First-principles data

Calculations on AgLuSrTe$_{3}$ in Cmcm with r2SCAN+rVV10 yield a shear elastic modulus of 17 GPa and a modulus of elasticity in tension of 46 GPa.
Calculations on Si$_{4}$C$_{4}$HCl in P3m1 with r2SCAN yield a shear elastic modulus of 57.8 GPa and a modulus of elasticity in tension of 141 GPa.
Calculations on AgBF$_{5}$ in P4/n with r2SCAN yield a shear elastic modulus of 13 GPa and a modulus of elasticity in tension of 35 GPa.
With r2SCAN+rVV10, we obtain for monoclinic FeTlTe2 in C2/m a shear elastic modulus of 8 GPa and a modulus of elasticity in tension of 22 GPa.
Calculations on HfN in R-3m with PBEsol yield a shear elastic modulus of 179 GPa and a modulus of elasticity in tension of 442 GPa. In experiments on HfN (rock salt, Fm-3m), the shear modulus is 174 GPa and the Young's modulus is 411 GPa.
Calculations on Sc2CrFeC4 in P-6m2 with r2SCAN yield a shear elastic modulus of 125 GPa and a modulus of elasticity in tension of 305 GPa.
With r2SCAN, we obtain for ScCa$_{3}$PS$_{3}$ in P4/mmm a shear elastic modulus of 50 GPa and a modulus of elasticity in tension of 120 GPa.
With r2SCAN, we obtain for VCr$_{4}$CuOS$_{7}$ in R3m a shear elastic modulus of 37 GPa and a modulus of elasticity in tension of 95 GPa.
With r2SCAN, we obtain for Ga3AlAs4 in I-42m a shear elastic modulus of 47 GPa and a modulus of elasticity in tension of 116 GPa.
With r2SCAN, we obtain for PdScB in Cmmm a shear elastic modulus of 95 GPa and a modulus of elasticity in tension of 237 GPa.
Calculations on V$_{2}$TiO$_{4}$ in P-3m1 with r2SCAN+U yield a shear elastic modulus of 44 GPa and a modulus of elasticity in tension of 115 GPa.
With r2SCAN+U+rVV10, we obtain for FeO(OH)·H2O in Cmc21 a shear elastic modulus of 30 GPa and a modulus of elasticity in tension of 81 GPa.